Simulation summary

* GdCs5O4 (I-4, tetragonal): PBE formation energy -1.58 eV atom⁻¹